PBEsol run on LaRh3Ga2 (P6/mmm, #191), (0001) in-plane biaxial strain of -2% (remark: doubtful) finished: energy relative to the unstrained cell = 10.26 meV/atom